Q: What does RPBE on rescaled r2SCAN geometries give for an added chlorine atom in amorphous Mo2C (one amorphous cell, energetically most favourable site, Mo 2.34 Å, Mo 2.38 Å, Mo 2.38 Å, Mo 2.45 Å, Mo 2.95 Å nearby, zero-point energy excluded) (remark: not checked against measurements; the glass itself settled at a site, which makes this unsure; a site's energy may be too low, if the glass itself settled; a most stable site has a host atom moved to another place, and a lower one may have been missed; a learned potential made the glass)?
A: The solution energy at the most stable site (per atom, from Cl2 gas) is 1.44 eV.

Task: estimate the RPBE on rescaled r2SCAN geometries result for an added boron atom in amorphous W2N (in one cell, at the most stable site, with nearby atoms W 2.23, W 2.23, W 2.24, W 2.25, W 2.29, W 2.36, W 2.53 Å away, without zero-point energy) (remark: not checked against measurements; a learned potential made the glass).
Answer: solution energy at the most stable site (per atom, from α-rhombohedral B) -2.01 eV

Task: estimate the r2SCAN result for an added hydrogen atom in amorphous Ti47N33O20 (ensemble average over cells, no zero-point contribution) (remark: not checked against measurements; a learned potential made the glass).
Answer: solution energy at the most stable site (per atom, from H2 gas) -0.55 eV

Q: What does r2SCAN give for an extra H atom in amorphous Ru72B28 (in one cell, at the most stable site, with nearby atoms Ru 1.80, Ru 1.91, Ru 1.98, Ru 2.07 Å away, without zero-point energy) (remark: this method missed its lab check on diffusion barriers; a learned potential made the glass)?
A: The solution energy at the most stable site (per atom, from H2 gas) is -0.09 eV.

Task: estimate the RPBE on rescaled r2SCAN geometries result for an extra Br atom in amorphous Ti35Si22N43 (in one cell, at the most stable site, with nearby atoms Ti 2.57, Ti 2.61, Ti 2.70, Ti 2.73, N 2.76, Ti 2.87, N 2.92 Å away, without zero-point energy) (remark: not checked against measurements; the glass itself settled at a site, which makes this unsure; a most stable site has a host atom moved to another place, and a lower one may have been missed; a learned potential made the glass).
Answer: solution energy at the most stable site (per atom, from Br2 gas) 0.12 eV

Q: What does RPBE on rescaled r2SCAN geometries give for an added sulfur atom in amorphous Ta2N (one supercell, lowest-energy site, neighbors Ta 2.57, Ta 2.57, Ta 2.58, Ta 2.62, Ta 2.66, Ta 2.66 Å, no zero-point energy) (remark: not checked against measurements; a most stable site has a host atom moved to another place, and a lower one may have been missed; a learned potential made the glass)?
A: The solution energy at the most stable site (per atom, from triplet S2 gas) is -2.16 eV.

Q: What does PBEsol on rescaled r2SCAN geometries give for an extra Br atom in amorphous WSi2 (in one cell, at the most stable site, with nearby atoms W 2.50, W 2.57, Si 2.77 Å away, without zero-point energy) (remark: not checked against measurements; the glass itself settled at a site, which makes this unsure; a site's energy may be too low, if the glass itself settled; a most stable site has a host atom moved to another place, and a lower one may have been missed; a learned potential made the glass)?
A: The solution energy at the most stable site (per atom, from Br2 gas) is 1.52 eV.

Task: estimate the r2SCAN result for an added oxygen atom in amorphous Mo36Si18N46 (single-cell result, most stable binding site, local environment Si 1.62, Si 1.64, N 2.56 Å, without zero-point energy) (remark: not checked against measurements; a most stable site has a host atom moved to another place, and a lower one may have been missed; a learned potential made the glass).
Answer: solution energy at the most stable site (per atom, from triplet O2 gas) -3.60 eV

Task: estimate the RPBE on rescaled r2SCAN geometries result for an extra F atom in amorphous Ta50N32O18 (in one cell, at the most stable site, with nearby atoms Ta 2.09, Ta 2.12, Ta 2.23, O 2.40 Å away, without zero-point energy) (remark: not checked against measurements; a learned potential made the glass).
Answer: solution energy at the most stable site (per atom, from F2 gas) -3.36 eV